Simulation summary

When a Ga atom (bonded to 5 O; 3.53 Å from the defect) at interstitial H (charge +1; as a hydroxyl; nearest metals Ga at 2.5 Å, Ga at 2.5 Å, Ga at 2.7 Å, Ga at 2.9 Å and Ga at 3.1 Å) in amorphous Ga2O3 is calculated with HSE06 on r2SCAN geometries (remark: such values missed their lab check; a learned potential made the glass), the quadrupole interaction constant C_Q of the ⁷¹Ga nucleus is 26.7 MHz.

We ran LAK on r2SCAN geometries on a Ga atom (bonded to 4 O at 1.82 to 1.88 Å) (the higher in coupling of 2 such) in a-Ga-Zn-O (cation ratio Ga:Zn = 2:1) (defect-free, quenched sample 6) (remark: such values missed their lab check; a learned potential made the glass) and found that its quadrupole interaction constant C_Q of the ⁷¹Ga nucleus is 17.5 MHz.

When a Ga atom (bonded to 4 O; 3.68 Å from the defect) at an O vacancy holding one H (charge -1; as H on metal; the missing O was bonded to 3 In; nearest metals In at 1.8 Å, In at 2.3 Å, In at 2.5 Å, Zn at 2.9 Å and Ga at 3.0 Å) in amorphous indium gallium zinc oxide with an atomic ratio of In:Ga:Zn = 2:3:1 is calculated with HSE06 on r2SCAN geometries (remark: such values missed their lab check; a learned potential made the glass; metals trap two of the electrons, and in HSE06 such forms are almost never as stable as charge +1), the quadrupole interaction constant C_Q of the ⁷¹Ga nucleus is -10.2 MHz.

When a Ga atom (bonded to 4 O at 1.82 to 1.86 Å) (the 3rd highest in coupling of 3 such) in amorphous Ga-Zn oxide (Ga:Zn = 5:1) (defect-free, quenched sample 3) is calculated with r2SCAN with semicore states (remark: such values missed their lab check; a learned potential made the glass), the quadrupole interaction constant C_Q of the ⁷¹Ga nucleus is -11.4 MHz.

When a Ga atom (bonded to 4 O; to 5 O without the defect; 3.34 Å from the defect) at interstitial H (charge -1; as a hydroxyl; nearest metals Ga at 2.3 Å, Ga at 2.6 Å, In at 2.7 Å, Ga at 2.8 Å and Ga at 3.1 Å) in amorphous In-Ga oxide (In:Ga = 1:5) is calculated with LAK on r2SCAN geometries (remark: such values missed their lab check; a learned potential made the glass; metals trap two of the electrons, and in HSE06 such forms are almost never as stable as charge +1), the quadrupole interaction constant C_Q of the ⁷¹Ga nucleus is 26.0 MHz.

We ran LAK on r2SCAN geometries on a Ga atom (bonded to 4 O; 3.28 Å from the defect) at interstitial H (charge +1; as a hydroxyl; nearest metals Ga at 2.2 Å, Zn at 2.4 Å, Ga at 2.7 Å, In at 2.8 Å and In at 2.9 Å) in amorphous indium gallium zinc oxide with an atomic ratio of In:Ga:Zn = 1:4:1 (remark: such values missed their lab check; a learned potential made the glass) and found that its quadrupole interaction constant C_Q of the ⁷¹Ga nucleus is 10.5 MHz.

When a Ga atom (neighbours O at 1.86, 1.86 and 1.88 Å; H at 1.56 Å; nearest metal Ga at 3.04 Å; 1.56 Å from the defect) at an O vacancy with one H 2.8 Å away (charge -1; as H on metal; the missing O was bonded to 2 In and 2 Ga; the metals nearest to the vacant site are In at 1.8 Å, Ga at 1.9 Å, In at 2.2 Å, Ga at 2.5 Å and Ga at 3.6 Å) in amorphous In-Ga oxide (In:Ga = 2:1) is calculated with HSE06 on r2SCAN geometries (remark: such values missed their lab check; a learned potential made the glass; metals trap two of the electrons, and in HSE06 such forms are almost never as stable as charge +1; includes a lasting rearrangement of the glass), the quadrupole interaction constant C_Q of the ⁷¹Ga nucleus is -10.7 MHz and the ηQ is 0.81.

When a Ga atom (bonded to 4 O; 3.17 Å from the defect) at an O vacancy (charge +2; the missing O was bonded to 1 In, 1 Ga and 2 Zn; nearest metals Zn at 2.6 Å, In at 2.6 Å, Ga at 2.7 Å, Zn at 2.8 Å and Ga at 3.2 Å) in amorphous In-Ga-Zn oxide (In:Ga:Zn = 1:1:4) is calculated with HSE06 on r2SCAN geometries (remark: such values missed their lab check; a learned potential made the glass), the quadrupole interaction constant C_Q of the ⁷¹Ga nucleus is 17.9 MHz.

When a Ga atom (bonded to 5 O; 3.98 Å from the defect) at an O vacancy holding one H (charge +1; as H on metal; the missing O was bonded to 2 In, 1 Ga and 1 Zn; nearest metals Ga at 1.8 Å, Zn at 2.1 Å, In at 2.2 Å, In at 2.5 Å and In at 3.4 Å) in amorphous indium gallium zinc oxide with an atomic ratio of In:Ga:Zn = 3:2:1 is calculated with r2SCAN meta-GGA (remark: such values missed their lab check; a learned potential made the glass), the quadrupole interaction constant C_Q of the ⁷¹Ga nucleus is -13.5 MHz and the ηQ is 0.12.

When a Ga atom (bonded to 4 O; 2.72 Å from the defect) at an O vacancy (charge +2; the missing O was bonded to 1 Ga and 2 Zn; nearest metals Zn at 2.2 Å, Zn at 2.3 Å, Ga at 2.7 Å, Ga at 3.1 Å and Zn at 3.3 Å) in a-Ga-Zn-O (cation ratio Ga:Zn = 1:5) is calculated with HSE06 on r2SCAN geometries (remark: such values missed their lab check; a learned potential made the glass; includes a lasting rearrangement of the glass), the quadrupole interaction constant C_Q of the ⁷¹Ga nucleus is 18.7 MHz.

When a Ga atom (bonded to 4 O; 3.66 Å from the defect) at an O vacancy holding one H (charge -1; as H on metal; the missing O was bonded to 1 Ga and 3 Zn; nearest metals Zn at 1.7 Å, Ga at 1.8 Å, Zn at 2.1 Å, Zn at 2.1 Å and Ga at 3.4 Å) in amorphous indium gallium zinc oxide with an atomic ratio of In:Ga:Zn = 1:3:6 is calculated with r2SCAN meta-GGA (remark: such values missed their lab check; a learned potential made the glass; it may ionize in a larger cell; metals trap two of the electrons, and in HSE06 such forms are almost never as stable as charge +1), the quadrupole interaction constant C_Q of the ⁷¹Ga nucleus is 19.6 MHz and the ηQ is 0.28.

We ran LAK on r2SCAN geometries on a Ga atom (bonded to 5 O; to 4 O without the defect; 3.41 Å from the defect) at interstitial H (charge -1; as a hydroxyl; nearest metals Zn at 2.4 Å, Ga at 2.5 Å, Ga at 2.5 Å, Ga at 2.6 Å and Zn at 3.3 Å) in amorphous indium gallium zinc oxide with an atomic ratio of In:Ga:Zn = 2:1:3 (remark: such values missed their lab check; a learned potential made the glass; metals trap two of the electrons, and in HSE06 such forms are almost never as stable as charge +1; includes a lasting rearrangement of the glass) and found that its quadrupole interaction constant C_Q of the ⁷¹Ga nucleus is 16.0 MHz.

When a Ga atom (bonded to 4 O; 3.10 Å from the defect) at interstitial H (charge +1; as a hydroxyl; nearest metals Zn at 2.4 Å, Zn at 2.5 Å, Zn at 2.5 Å, Ga at 3.0 Å and Zn at 3.0 Å) in a-Ga-Zn-O (cation ratio Ga:Zn = 1:1) is calculated with LAK on r2SCAN geometries (remark: such values missed their lab check; a learned potential made the glass), the quadrupole interaction constant C_Q of the ⁷¹Ga nucleus is 12.9 MHz.

When a Ga atom (neighbours O at 1.89, 1.90, 1.92, 2.10 and 2.19 Å; H at 1.88 Å; nearest metal Ga at 3.03 Å; 1.88 Å from the defect) at an O vacancy holding one H (charge -1; as H on metal; the missing O was bonded to 3 In and 1 Ga; nearest metals In at 1.9 Å, In at 2.0 Å, Ga at 2.1 Å, In at 2.7 Å and Ga at 3.7 Å) in a-In-Ga-O (cation ratio In:Ga = 3:1) is calculated with LAK on r2SCAN geometries (remark: such values missed their lab check; a learned potential made the glass; it may ionize in a larger cell; metals trap two of the electrons, and in HSE06 such forms are almost never as stable as charge +1), the quadrupole interaction constant C_Q of the ⁷¹Ga nucleus is 13.6 MHz and the ηQ is 0.70.

When a Ga atom (bonded to 4 O; 3.64 Å from the defect) at an O vacancy holding one H (charge +1; as H on metal; the missing O was bonded to 1 In and 2 Ga; nearest metals Ga at 1.9 Å, In at 2.2 Å, Ga at 2.4 Å, Ga at 2.9 Å and Ga at 3.5 Å) in amorphous In-Ga oxide (In:Ga = 1:1) is calculated with LAK on r2SCAN geometries (remark: such values missed their lab check; a learned potential made the glass; the sign means little, as η is near 1), the quadrupole interaction constant C_Q of the ⁷¹Ga nucleus is 9.5 MHz.

When a Ga atom (bonded to 5 O; 3.63 Å from the defect) at an O vacancy holding one H (charge -1; as H on metal; the missing O was bonded to 3 Ga; nearest metals Ga at 2.0 Å, Ga at 2.0 Å, Ga at 2.6 Å, In at 3.2 Å and Ga at 3.3 Å) in amorphous In-Ga oxide (In:Ga = 1:2) is calculated with HSE06 on r2SCAN geometries (remark: such values missed their lab check; a learned potential made the glass; metals trap two of the electrons, and in HSE06 such forms are almost never as stable as charge +1), the quadrupole interaction constant C_Q of the ⁷¹Ga nucleus is -20.1 MHz.

When a Ga atom (bonded to 4 O; to 5 O without the defect; 2.64 Å from the defect) at interstitial H (charge +1; as a hydroxyl; nearest metals Ga at 2.4 Å, Ga at 2.6 Å, In at 2.8 Å, In at 3.1 Å and Zn at 3.3 Å) in reduced-density amorphous InGaZnO4 (ρ = 5.24 g cm⁻³) is calculated with LAK on r2SCAN geometries (remark: such values missed their lab check; a learned potential made the glass; includes a lasting rearrangement of the glass), the quadrupole interaction constant C_Q of the ⁷¹Ga nucleus is 20.2 MHz.